DFT results

Compound	Symmetry	System	Method	Remark	Maximum zone-center phonon frequency (no LO-TO splitting) [cm^-1]
MgCd3Te4	P3m1	+2% uniaxial strain along [1-100], other dimensions held	DFT-PBEsol	without LO-TO splitting	249
InScO3	R3c	-	DFT (LDA)	without LO-TO splitting	643